Compound, System, Theory, Remark, "Average energy of the spin-minority Ta d-derived level within the conduction band, referenced to the valence-band maximum [eV]", Onset of the minority-spin Ta d-derived conduction-band states above the VBM [eV], "E_top(Ta d, minority spin, in CB) − E_VBM [eV]", Electron filling of the minority-spin tantalum d level within the conduction band [%], Ta weight of the minority-spin Ta d level in the CB [%]
"Ta-substituted cubic SrTiO3 (Pm-3m) ([Ta] = 2.1×10²¹ cm⁻³, 12.5% of Ti sites)", "neutral dopants in a periodic supercell, undoped r2SCAN lattice parameters, without SOC", HSE06 on r2SCAN geometries, not checked against measurements; forms that distort the whole host were lower, 6.37, 6.34, 6.37, 0.0, 53